{"compound": "Pb2CGe", "space_group": "P-4m2", "method": "DFT-PBEsol", "remark": "without LO-TO splitting", "highest phonon wavenumber at q = 0 (without LO–TO splitting) [cm-1]": 436}